Computed values

| crystal | space group | system | method | remark | result |
|---|---|---|---|---|---|
| monoclinic Ga2O3 | - | oxygen–zirconium complex (O_i–Zr_Ga), charge 0, spin 1/2, on the Ga site with 6 O at a mean 2.00 Å, about C1 symmetry, nucleus: O with 3 Ga at 1.84 to 1.94 Å, 2.19 Å from the atom with the most spin | r2SCAN on HSE06 geometries | this charge is never the stable one; in a test radical the isotropic part was over 25% off the all-electron value | ¹⁷O Fermi contact term -50.3 MHz; A_dip(¹⁷O) (A∥ = A_iso + 2A_dip) -25.4 MHz |
| amorphous In-Ga-Zn oxide (In:Ga:Zn = 2:3:1) | - | Zn atom (bonded to 4 O; 1.46 Å from the defect) at an O vacancy with one H 3.9 Å away (charge -1; as H on metal; the missing O was bonded to 1 In, 2 Ga and 1 Zn; the metals nearest to the vacant site are Zn at 1.5 Å, Ga at 1.8 Å, Ga at 2.1 Å, Zn at 2.6 Å and In at 3.6 Å) | LAK on r2SCAN geometries | such values missed their lab check; a learned potential made the glass; metals trap two of the electrons, and in HSE06 such forms are almost never as stable as charge +1 | C_Q(⁶⁷Zn) 6.9 MHz |
| bixbyite In2O3 | - | molybdenum–magnesium complex (Mo_In–Mg_In), charge +1, spin 1/2, on the In site with 6 O at a mean 2.18 Å and the In site with 6 O at a mean 2.19 Å, about C1 symmetry, nucleus: Mg with 5 O at 2.04 to 2.18 Å, part of the defect, 3.45 Å from the atom with the most spin | PBEsol on HSE06 geometries | - | magnesium-25 quadrupole coupling constant eQV_zz/h 7.71 MHz; Voronoi atomic spin population ρ 0.001 electrons |
| Si(111), with one OH on each top Si atom | - | ordered monolayer of the aminosilane C8H21NSi (O-H* + R-SiMe2(NMe2) → O-SiMe2R* + HNMe2, R = butyl), areal density 2.61 nm⁻², 1-molecule supercell | rev-vdW-DF2 | this kind of calculation missed its lab check | d_SAM (top uncoated-surface atom to top adsorbate atom, excl. H) 5.9 Å |
| HfO2/SiO2 doped with La on (001)-oriented Si | - | O atom (bonded to 2 Si at 1.66 to 1.67 Å and 1 La at 2.71 Å; 2.5 Å from the defect's centre; at the SiO2/HfO2 interface nearest the channel's upper face) at an O vacancy with added F (charge +1; at the SiO2/HfO2 interface nearest the channel's upper face) in a stack | DFT-HSE06 | one small model of the interface | oxygen partial atomic charge (IAO scheme, ground state) -0.88 e |
| hafnon (HfSiO4) | - | manganese interstitial defect (Mn_i) | DFT-r2SCAN | - | d_min(Mn–O), q = +4 1.86 Å; d_min(Mn–O), q = +3 1.84 Å; d_min(Mn–O), q = +2 1.96 Å; d_min(Mn–O), q = +1 2.00 Å; d_min(Mn–O), q = 0 2.01 Å; d_min(Mn–O), q = -1 1.97 Å |
| interstitial H near the interface of HfO2 on GaN(0001) | - | 4.6 Å into the amorphous HfO2 from interface 2, the N face, (000-1), of GaN against HfO2, bonded to 1 O at charge +1, bonded to 3 Hf at charge -1 | HISS | one site in one model; shallow levels aren't counted | thermodynamically stable charge state for E_F at the GaN valence band maximum 1 e; lowest-energy charge state with the Fermi level at the GaN CBM -1 e |
| breaking of the Si-O bond in a cluster model of SiO2, SiF3-OSiH3, on reaction with OH⁻ in the aqueous phase | - | explicit solvation by 6 further H2O, 1 mol dm⁻³ etchant, by an associative mechanism | PBE0-D3(BJ)/SMD//B3LYP-D4 | this method missed its lab check | Gibbs free energy at 25 °C of the fifth transition structure (breaking Si–O bond) referenced to the infinitely separated reactants -24.8 kJ mol⁻¹; product-complex free energy at 25 °C, referenced to the free reactants -60.4 kJ mol⁻¹ |
| RuTi | Pm-3m | silicon incorporated on the titanium sublattice (Si_Ti) | RPBE on r2SCAN geometries | not checked against measurements | solution energy of Si relative to bulk Si and bulk Ti -0.16 eV |
| amorphous ternary oxide containing gallium and zinc in a mole ratio of 1 to 1 | - | Zn atom (bonded to 4 O; 3.74 Å from the defect) at an O vacancy holding one H (charge +1; as H on metal; the missing O was bonded to 1 Ga and 2 Zn; nearest metals Zn at 1.6 Å, Zn at 1.9 Å, Ga at 2.8 Å, Ga at 3.2 Å and Ga at 3.4 Å) | HSE06 on r2SCAN geometries | such values missed their lab check; a learned potential made the glass; includes a lasting rearrangement of the glass; the sign means little, as η is near 1 | C_Q(⁶⁷Zn) -11.4 MHz |
| NbN | P-6m2 | tantalum incorporated on the niobium sublattice (Ta_Nb) | RPBE on r2SCAN geometries | not checked against measurements | solution energy of Ta relative to bulk Ta and bulk Nb 0.00 eV |
| hydrogen interstitial (H_i) in amorphous In-W oxide with In:W = 14:1 | - | - | HSE06 (relaxed in HSE06) | a learned potential made the glass; not checked against measurements; the RPA puts such levels lower in energy; single trapped electrons weren't searched, and may be lower in hybrids; some of its traps are shallow in r2SCAN, and may ionise in a larger cell | sample-to-sample standard deviation of the ε(+1/-1) charge transition level, each charge state at its most stable site 0.16 eV |
| BCl3 adsorbed on α-cristobalite SiO2(101) with 4.9 OCH3 per nm² | - | coverage 0.61 per nm², intact | r2SCAN+rVV10 | not checked against measurements; distant slab atoms move, so it may depend on the cell's size; at best metastable, as a reacted form is lower in r2SCAN+rVV10 | adsorption energy E_ads (negative = exothermic) -0.62 eV |
| monoclinic ZrO2 | P21/c | C on O's site next to Ca on Zr's site, charge -2, on the O site with 3 Zr at 2.05 to 2.16 Å | DFT-r2SCAN | such values missed their lab check | O 1s initial-state CLS (binding-energy scale, perfect-crystal reference) of one atom at a distance of 2.3 Å from the defect centre -0.54 eV; O 1s initial-state CLS (binding-energy scale, perfect-crystal reference) of one atom at a distance of 2.4 Å from the defect centre -0.70 eV; O 1s initial-state CLS (binding-energy scale, perfect-crystal reference) of one atom at a distance of 2.6 Å from the defect centre -0.55 eV; O 1s initial-state CLS (binding-energy scale, perfect-crystal reference) of one atom at a distance of 2.8 Å from the defect centre -0.79 eV; O 1s binding energy shift from the defect-free crystal in the initial-state approximation, for one atom 2.9 Å from the defect centre (lower value of 2 site types at this distance) -0.47 eV; O 1s BE shift vs. defect-free bulk in the initial-state approximation (single atom 2.9 Å from the defect centre, higher-valued of 2 environments at this distance) 1.33 eV |
| the reaction CH3CH2OH* → CH3CHOH* + H* on Ir(111) precovered with 1.9 (Cp) per nm² | - | 1.61 nm² cell | optB88-vdW//rev-vdW-DF2 | the same calculation in rev-vdW-DF2 missed its lab check on clean surfaces' barriers; the layer has a lower arrangement that the search missed; it binds differently on the clean surface; the clean surface's cell may differ in width | transition-state destabilization relative to the clean surface, both energies referenced to the gas (positive = less stable) 0.12 eV |
| HfZrO4 | Pc | strontium–nitrogen complex (Sr_Hf–N_O), ordered alloy, ground-state structure in each charge state | DD-r2SCAN | the supercell may bias an open shell's anisotropy; not checked against measurements | minimum principal component of the elastic dipole tensor for q = 0 (positive = expansive) 18.3 eV; intermediate eigenvalue of the elastic dipole tensor in charge state 0 (positive for lattice expansion) 22.0 eV; P_1 in the 0 charge state (elastic dipole principal values ordered P_1 ≥ P_2 ≥ P_3, positive for dilatation of the crystal) 28.5 eV |
| the reaction CH3CH(CH3)O* → CH3CH(CH2)O* + H* on Si/Ti-terminated Ti5Si3(0001) | - | - | optB88-vdW//rev-vdW-DF2 | not checked against measurements; the program warned about an electronic state | ΔE of reaction with adsorbates at infinite separation -0.56 eV |
| an extra Cl atom in amorphous TiSi | - | in one cell, at the highest saddle of the easiest endless path, with nearby atoms Ti 2.18, Ti 2.24, Ti 2.35 Å away, without zero-point energy | DFT-r2SCAN | not checked against measurements; one hop may have a higher saddle; for H in metallic glasses such barriers are mostly above the measured ones; a learned potential made the glass | energy barrier to permeation per permeating atom measured from gas-phase Cl2 2.45 eV |
| gaseous V(OH)(OEt)3⁻ | - | triplet, anion of: triethoxo(hydroxo)vanadium | ωB97X-D3(BJ) | - | zero-point energy 6.038 eV |
| Si–N bond cleavage by aqueous H2F3⁻ in the silicon nitride cluster model Si(NHSiH3)(NH2)2-NH2 | - | extra explicit waters: 3, etchant: 1 M, mechanism: associative, path: alternative to the lowest found | ωB97M-V/SMD//B3LYP-D4 | this method missed its lab check; ωB97M-V's Si-N barriers are far below those from measured etch rates | ΔG‡(25 °C, largest rise from reactants or any earlier minimum) 23.2 kJ mol⁻¹ |
| Ni(CH3NC(CH3)NCH2) adsorbed on Ni/Si-terminated NiSi(010) (axes b < a < c) | - | - | RPBE//rev-vdW-DF2 | the same calculation in rev-vdW-DF2 missed its lab check | formation energy taking Ni(s), CH4(g), NH3(g) and H2(g) as the reference states 3.86 eV |
| GaAs(110), with one OH on each top Ga and one H on each top As | - | Al atom (in C2H6Al; bonded to 2 C, and to 2 O of the surface) of the adsorbed product of the step O-H* + AlMe3 → O-AlMe2* + CH4, coverage 0.74 per nm² | PBEsol ΔSCF on r2SCAN+rVV10 geometries | not checked against measurements; the surface is metastable, as it has a lower form; the product may have lower forms | Al 2p3/2 binding energy shift relative to Al bonded to 3 C in gas-phase trimethylaluminum -2.27 eV |
| elementary step N2O* → NO* + N* on CH2CHCH2-covered Ru(0001) with 2.9 preadsorbed CH2CHCH2 per nm² | - | supercell area of 1.02 nm² | RPBE//rev-vdW-DF2 | the clean surface's value is doubtful | transition-state destabilization relative to the clean surface, both energies referenced to the gas (positive = less stable) -0.02 eV |
| Pb2ZrTiO6 | R3m | iron incorporated on the titanium sublattice (Fe_Ti), μ_i = μ_i(pure element) for every species | rev-vdW-DF2 with HSE06 band edges | not checked against measurements | defect formation energy at mid-gap 5.81 eV; most stable charge state with the Fermi level at midgap -1 e |